Computed values

PBE0-D3(BJ)/SMD//B3LYP-D4 predicts that aqueous-phase Si–O bond cleavage by H2O in a Si(CH₃)(OH)₂-OSiH₃ cluster model of low-k organosilicate glass (1 M etchant, no further explicit water, associative path) (remark: this method missed its lab check; the change with temperature is unreliable) has a common logarithm of the transition-state theory (TST) rate per bond per second in pure water at 80 °C of -9.9 and a common logarithm of the transition-state theory (TST) rate per bond per second in pure water at 160 °C of -6.6.